DFT results

At the PBE+U level, Au10NiPb3O12 (C2) shows a lattice constant a of 13.98 Å, a lattice constant b of 10.98 Å, a lattice constant c of 5.777 Å and a β of the conventional cell of 113.1 °.

According to DFT-PBEsol, CsKAgBiBr6 (F-43m) has a lattice constant a of 11.15 Å, a density of 4.634 g/cm³, a mean distance to the nearest neighbour of 2.992 Å, a shortest distance from K to its first shell of neighbours of 3.944 Å and a longest distance from K to its first shell of neighbours of 3.944 Å.